Computed values

Crystal  System  Theory  Remark  Energy above the wurtzite phase [meV per formula unit]
layered hexagonal polymorph of AlN (kept unbuckled) containing 8.33% hafnium in its cation sublattice and 8.33% carbon in its anion sublattice  fully relaxed, single Al44Hf4C4N44 SQS  LDA  not checked against measurements  150.9